Calculated properties

Formula; Symmetry; Theory; net spin moment [μB/atom]
IrAsS3; P2_1/c; r2SCAN+rVV10; 0.00
ZnBeSiO4; R3; HSE06; 0.00
Re3C; P63/mmc; r²SCAN; 0.00
Mo4Te3; C2/m; r2SCAN+rVV10; 0.00
Ag3ZnO2; Pc; r²SCAN; 0.00
CoMoF7; P2_1; r2SCAN+U+rVV10; 0.00
WBi3; P3m1; r2SCAN+rVV10; 0.00
Ca3SiSe5; P42/mcm; r²SCAN; 0.00
FeAl2Ge; Immm; r²SCAN; 0.00
MoSbO5; Pc; HSE06+D3; 0.00
Nb4Fe4CoSb4; P-43m; r2SCAN+rVV10; 0.21
FeCN3H6Se2; P-1; r2SCAN+rVV10; 0.00
LiAl2NbO6; R3; r²SCAN; 0.00
Rh5As4P; P4/mmm; r2SCAN+rVV10; 0.00
PtGaSi2; R-3m; r²SCAN; 0.00
AlTiTaN4; I4/mmm; r²SCAN; 0.00
Y3Ge; Cmcm; r²SCAN; 0.00
CaFe8In4V2O24; P-3m1; r2SCANh; 0.00
Ba3MgMn6Cu2As6Te2; P3m1; r²SCAN; 0.00
YC3N5; Pbca; r2SCAN+rVV10; 0.00
LiBa3RuO6; R-3c; r²SCAN; 0.00
Ca3Sc; P4/nmm; r²SCAN; 0.04
CuSiO3; Pbca; r2SCAN+U+rVV10; 0.00
Fr3RbPt2BiSb3; Pm; r2SCAN+rVV10; 0.00